{"formula": "bare AlN(10-10)", "case": "ordered monolayer of the carboxylic acid C12H25NO2 (R-COOH → RCOO* + H*, R = 11-aminoundecyl, H* on a surface anion)", "xc": "BEEF-vdW on rev-vdW-DF2 geometries", "remark": "not checked against measurements; a small difference, which magnifies errors", "reaction energy per added molecule (on going from 2.59 to 3.24 per nm², negative if favourable) [eV]": -5.1, "reaction energy per added molecule (on going from 3.24 to 4.32 per nm², negative if favourable) [eV]": -2.8}
{"formula": "bare TiO2(110) in the rutile structure", "case": "ordered monolayer of the phosphonic acid C10H6F17O3P (R-PO(OH)2 → RPO3H* + H*, R = 1H,1H,2H,2H-perfluorodecyl, H* on a surface anion)", "xc": "r2SCAN+rVV10 on rev-vdW-DF2 geometries", "remark": "not checked against measurements; sensitive to the slab's thickness; a small difference, which magnifies errors", "reaction energy per added molecule (on going from 2.09 to 2.61 per nm², negative if favourable) [eV]": -3.3, "reaction energy per added molecule (on going from 2.61 to 3.49 per nm², negative if favourable) [eV]": -1.5}
{"formula": "bare Al(111)", "case": "ordered monolayer of the carboxylic acid C13H23F3O2 (R-COOH → RCOO* + ½ H2, R = 12,12,12-trifluorododecyl)", "xc": "BEEF-vdW on rev-vdW-DF2 geometries", "remark": "not checked against measurements; a thicker slab binds a little more weakly; a small difference, which magnifies errors", "reaction energy per added molecule (on going from 3.63 to 4.15 per nm², negative if favourable) [eV]": -1.9, "reaction energy per added molecule (on going from 4.15 to 4.84 per nm², negative if favourable) [eV]": -1.4}
{"formula": "Pd(111) (clean surface)", "case": "ordered monolayer of the carboxylic acid C11H5F17O2 (R-COOH → RCOO* + ½ H2, R = 1H,1H,2H,2H-perfluorodecyl)", "xc": "rev-vdW-DF2", "remark": "not checked against measurements; r2SCAN+rVV10's magnetism here may be an artefact; a small difference, which magnifies errors; at one density or more, without spin, though the layer may be magnetic", "reaction energy per added molecule (on going from 2.54 to 3.05 per nm², negative if favourable) [eV]": -1.1}
{"formula": "bare W(110)", "case": "ordered monolayer of the carboxylic acid C12H22O2 (R-COOH → RCOO* + ½ H2, R = undec-10-enyl)", "xc": "r2SCAN+rVV10 on rev-vdW-DF2 geometries", "remark": "not checked against measurements; a small difference, which magnifies errors; at one density or more, a carboxylate has bent over, and binds through its carbon too", "reaction energy per added molecule (on going from 3.54 to 4.04 per nm², negative if favourable) [eV]": -2.4, "reaction energy per added molecule (on going from 4.04 to 4.72 per nm², negative if favourable) [eV]": -3.5}
{"formula": "hydroxylated wurtzite ZnO(0001), with 5.6 bridging OH per nm²", "case": "ordered monolayer of the aminosilane C14H16F17NSi (O-H* + R-SiMe2(NMe2) → O-SiMe2R* + HNMe2, R = 1H,1H,2H,2H-perfluorodecyl)", "xc": "BEEF-vdW on rev-vdW-DF2 geometries", "remark": "not checked against measurements; the polar slab has an unscreened field; a small difference, which magnifies errors", "reaction energy per added molecule (on going from 2.22 to 2.77 per nm², negative if favourable) [eV]": -2.0}
{"formula": "Ta(110) (clean surface)", "case": "ordered monolayer of the amine C10H6F17N (R-NH2 → RNH2*, R = 1H,1H,2H,2H-perfluorodecyl)", "xc": "optB88-vdW on rev-vdW-DF2 geometries", "remark": "not checked against measurements; a small difference, which magnifies errors", "reaction energy per added molecule (on going from 2.61 to 3.26 per nm², negative if favourable) [eV]": -1.8, "reaction energy per added molecule (on going from 3.26 to 3.72 per nm², negative if favourable) [eV]": -2.7}
{"formula": "Pt(111) (clean surface)", "case": "ordered monolayer of the sulfonic acid C12H26O3S (R-SO3H → RSO3* + ½ H2, R = dodecyl)", "xc": "BEEF-vdW on rev-vdW-DF2 geometries", "remark": "not checked against measurements; a small difference, which magnifies errors; at one density or more, includes a rearrangement of the surface", "reaction energy per added molecule (on going from 3.75 to 4.28 per nm², negative if favourable) [eV]": 0.3, "reaction energy per added molecule (on going from 4.28 to 5.00 per nm², negative if favourable) [eV]": 0.4}
{"formula": "uncoated GaN(10-10) substrate", "case": "ordered monolayer of the phosphonic acid C6H2F5O3P (R-PO(OH)2 → RPO3H* + H*, R = pentafluorophenyl, H* on a surface anion)", "xc": "rev-vdW-DF2", "remark": "not checked against measurements; a small difference, which magnifies errors; at one density or more, protons moved, so the layer isn't quite the equation's product", "reaction energy per added molecule (on going from 2.43 to 3.04 per nm², negative if favourable) [eV]": -6.1, "reaction energy per added molecule (on going from 3.04 to 4.06 per nm², negative if favourable) [eV]": -1.6}
{"formula": "Ni(111) (clean surface)", "case": "ordered monolayer of the alkyne C14H26 (R-C≡CH → RCC* + ½ H2, R = dodecyl)", "xc": "BEEF-vdW on rev-vdW-DF2 geometries", "remark": "not checked against measurements; a small difference, which magnifies errors", "reaction energy per added molecule (on going from 3.85 to 4.81 per nm², negative if favourable) [eV]": -1.1, "reaction energy per added molecule (on going from 4.81 to 5.50 per nm², negative if favourable) [eV]": -1.8}
{"formula": "uncoated TiC(100) substrate", "case": "ordered monolayer of the carboxylic acid C13H26O2 (R-COOH → RCOO* + ½ H2, R = dodecyl)", "xc": "r2SCAN+rVV10 on rev-vdW-DF2 geometries", "remark": "not checked against measurements; a small difference, which magnifies errors", "reaction energy per added molecule (on going from 3.57 to 4.29 per nm², negative if favourable) [eV]": -2.0, "reaction energy per added molecule (on going from 4.29 to 5.36 per nm², negative if favourable) [eV]": -1.6}
{"formula": "Au(111) (clean surface)", "case": "ordered monolayer of the alkyne C8H6 (R-C≡CH → RCC* + ½ H2, R = phenyl)", "xc": "r2SCAN+rVV10 on rev-vdW-DF2 geometries", "remark": "not checked against measurements; without the herringbone reconstruction; a small difference, which magnifies errors", "reaction energy per added molecule (on going from 3.43 to 3.92 per nm², negative if favourable) [eV]": -0.1, "reaction energy per added molecule (on going from 3.92 to 4.58 per nm², negative if favourable) [eV]": -0.6}
{"formula": "pristine m-HfO2(001)", "case": "ordered monolayer of the carboxylic acid C12H22O2 (R-COOH → RCOO* + H*, R = undec-10-enyl, H* on a surface anion)", "xc": "BEEF-vdW on rev-vdW-DF2 geometries", "remark": "not checked against measurements; the surface may rebuild to a lower form; a small difference, which magnifies errors; at one density or more, includes a rearrangement of the surface", "reaction energy per added molecule (on going from 2.53 to 3.79 per nm², negative if favourable) [eV]": -1.9}
{"formula": "uncoated RuAl(110) substrate", "case": "ordered monolayer of the thiol C11H24OS (R-SH → RS* + ½ H2, R = 11-hydroxyundecyl)", "xc": "r2SCAN+rVV10 on rev-vdW-DF2 geometries", "remark": "not checked against measurements; r2SCAN+rVV10's magnetism here may be an artefact; a small difference, which magnifies errors", "reaction energy per added molecule (on going from 3.19 to 3.99 per nm², negative if favourable) [eV]": -3.6, "reaction energy per added molecule (on going from 3.99 to 5.32 per nm², negative if favourable) [eV]": -2.7}
{"formula": "clean alpha-Al2O3 (1-102)", "case": "ordered monolayer of the carboxylic acid C7H6O2 (R-COOH → RCOO* + H*, R = phenyl, H* on a surface anion)", "xc": "r2SCAN+rVV10 on rev-vdW-DF2 geometries", "remark": "not checked against measurements; a small difference, which magnifies errors", "reaction energy per added molecule (on going from 2.74 to 4.11 per nm², negative if favourable) [eV]": -3.9}
{"formula": "Ti(0001) (clean surface)", "case": "ordered monolayer of the thiol C12H26S (R-SH → RS* + ½ H2, R = dodecyl)", "xc": "r2SCAN+rVV10 on rev-vdW-DF2 geometries", "remark": "not checked against measurements; r2SCAN+rVV10's magnetism here may be an artefact; a small difference, which magnifies errors; at one density or more, without spin, though the layer may be magnetic", "reaction energy per added molecule (on going from 3.85 to 4.49 per nm², negative if favourable) [eV]": -3.2, "reaction energy per added molecule (on going from 4.49 to 5.39 per nm², negative if favourable) [eV]": -4.2}
{"formula": "Ir(111) (clean surface)", "case": "ordered monolayer of the thiol C6H5F9S (R-SH → RS* + ½ H2, R = 1H,1H,2H,2H-perfluorohexyl)", "xc": "BEEF-vdW on rev-vdW-DF2 geometries", "remark": "not checked against measurements; a thicker slab probably binds a little more strongly; a small difference, which magnifies errors", "reaction energy per added molecule (on going from 2.24 to 2.62 per nm², negative if favourable) [eV]": -2.5, "reaction energy per added molecule (on going from 2.62 to 3.14 per nm², negative if favourable) [eV]": -1.4}
{"formula": "bare Co(0001)", "case": "ordered monolayer of the phosphonic acid C10H6F17O3P (R-PO(OH)2 → RPO3* + H2, R = 1H,1H,2H,2H-perfluorodecyl)", "xc": "optB88-vdW on rev-vdW-DF2 geometries", "remark": "not checked against measurements; a small difference, which magnifies errors", "reaction energy per added molecule (on going from 2.72 to 3.17 per nm², negative if favourable) [eV]": -3.0, "reaction energy per added molecule (on going from 3.17 to 3.81 per nm², negative if favourable) [eV]": -3.2}